Computed values

Formula & Space group & Method & Mean atomic volume [Å³/atom] \\
\hline
Au2AgZn & P4/mmm & vdW-DF3-opt2 & 16.5 \\